DFT (LDA) gives the point defect Cl_Se (site 4 of 6) in a sheet of palladium zirconium tungsten selenide (PdZrWSe6) (1 in 18) (remark: doubtful: it includes the strain energy of another functional's geometry) a substitutional energy of -0.5 eV.

r²SCAN+D3(BJ) gives the point defect Al_Sn (next to 5 Se and 1 Te) in Sn2Se3Te (space group Pm, no. 6) (1 in 8) a substitutional energy of -0.6 eV.

DFT (r2SCAN) gives Ca substituting for Y in YNbNi2Sn2 (space group R3m) (1 in 4) a substitutional energy of 1.2 eV.

r²SCAN+rVV10 gives the point defect Sn_Bi (site 2 of 2) in magnesium iron bismuth oxide (MgFeBi2O6) (space group R3, no. 146) (1 in 8) (remark: doubtful: it includes the strain energy of another functional's geometry) a substitutional energy of -1.8 eV.

hybrid DFT (HSE06) predicts that Co substituting for Al (6-fold site) in Nb6Al7 (space group R-3m) (1 in 28) has a substitutional energy of -0.4 eV.

MACE-MPA-0 (machine-learned potential) predicts that Ta substituting for Zn in ilmenite-type ZnSnO3 (space group R-3) (1 in 8) has a substitutional energy of -2.2 eV.

PET-MAD-S 1.6 (machine-learned potential) predicts that the point defect Ga_Zn (9-fold site) in intermetallic LaRh2Zn5 (space group Immm, no. 71) (1 in 20) has a substitutional energy of -0.4 eV.

DFT (r2SCAN) gives the point defect Mn_Hf (13-fold site) in hafnium telluride (Hf5Te4) (space group I4/m, no. 87) (1 in 15) a substitutional energy of 1.0 eV.

optB88-vdW predicts that the point defect Cl_Te (next to 3 Sb) in GeBi2Sb2Te7 (space group P-3m1, no. 164) (1 in 21) (remark: doubtful: it includes the strain energy of another functional's geometry) has a substitutional energy of -0.5 eV.

rVV10 gives Cl substituting for Se (site 2 of 3) in ZrPt2S3Se3 (space group P3m1) (1 in 12) a substitutional energy of 0.4 eV.

r²SCAN+rVV10 gives the point defect Ru_Ge in iron germanide (Fe13Ge3) (space group Pm-3m, no. 221) (1 in 6) (remark: doubtful: it includes the strain energy of another functional's geometry) a substitutional energy of 0.3 eV.

r²SCAN+rVV10 predicts that the point defect Au_Pd in intermetallic Pd3In7 (space group Im-3m, no. 229) (1 in 12) (remark: doubtful) has a substitutional energy of 0.7 eV.

rVV10 predicts that the point defect Co_Pd in titanium palladium telluride (TiPdTe4) (space group P-3m1, no. 164) (1 in 4) has a substitutional energy of 0.1 eV.

AM05 predicts that the point defect Zn_Ni (10-fold site) in intermetallic VNi5In (space group P4/mmm, no. 123) (1 in 20) (remark: doubtful: it includes the strain energy of another functional's geometry) has a substitutional energy of 0.5 eV.

SevenNet-l3i5 (machine-learned potential) gives the point defect Ga_In in magnesium indium aluminum telluride (MgInAlTe4) (space group I-4, no. 82) (1 in 5) a substitutional energy of 0.0 eV.

hybrid DFT (HSE06) gives the point defect Ag_Cu in HgCu2SiS2Te2 (space group C2, no. 5) (1 in 8) a substitutional energy of 0.3 eV.

MS1 predicts that the point defect Na_Si in zirconium silicide (Zr2Si) (space group I4/mcm, no. 140) (1 in 8) (remark: doubtful: it includes the strain energy of another functional's geometry) has a substitutional energy of 5.0 eV.

DFT (r2SCAN) gives the point defect P_N in hafnium gold nitride (Hf3AuN) (space group R-3m, no. 166) (1 in 7) (remark: doubtful) a substitutional energy of 3.9 eV.

BEEF-vdW gives Zr substituting for Fe in FeSi2 (space group P4/mmm) (1 in 8) (remark: doubtful) a substitutional energy of 3.1 eV.

optB88-vdW gives Pb substituting for P in a sheet of LiAlP2S6 (1 in 8) (remark: doubtful: it includes the strain energy of another functional's geometry) a substitutional energy of 3.0 eV.

DFT (PBEsol) predicts that Pt substituting for Ir in Ca2La2Ir (space group P2/m) (1 in 6) has a substitutional energy of -0.6 eV.

hybrid DFT (HSE06) predicts that Sn substituting for Ge in Ag2GeS3 (space group Cmc21) (1 in 6) has a substitutional energy of 0.0 eV.

hybrid DFT (HSE06) gives the point defect Pd_Ge (site 1 of 2) in Ge-III (1 in 48) (remark: doubtful: it includes the strain energy of another functional's geometry) a substitutional energy of 0.7 eV.

AM05 gives As substituting for Te in MgHgTe2 (space group I-42d) (1 in 20) (remark: doubtful: it includes the strain energy of another functional's geometry) a substitutional energy of 1.5 eV.